First-principles data

* inward diffusion of H at the Pd(111) surface, the most weakly bound atom of an adsorbed layer of 10.1 H atoms/nm² (6 per cell), with the others left on the surface, from its most stable site up to 2.15 Å deep to that 2.15 to 4.3 Å deep: RPBE on rescaled rev-vdW-DF2 geometries (remark: not checked against measurements) overall energy barrier without zero-point correction 0.19 eV
* H-covered Si(110) with one adatom bound to each topmost Si, etch step (*Si)(*SiH)2Si• + ClF3(g) → (*Si)(*SiH)2SiF + ClF2(g) (the dangling bond taking F from ClF3), 1.25 nm² cell: rev-vdW-DF2//r2SCAN+rVV10 (remark: r2SCAN+rVV10 missed its lab check on barriers; a structure isn't fully relaxed; no saddle was found; other bonds change too; semilocal DFT tends to lower or remove radicals' barriers) overall reaction barrier, taken as the greatest climb from any state to a later one on the energy profile including desorption 2.28 eV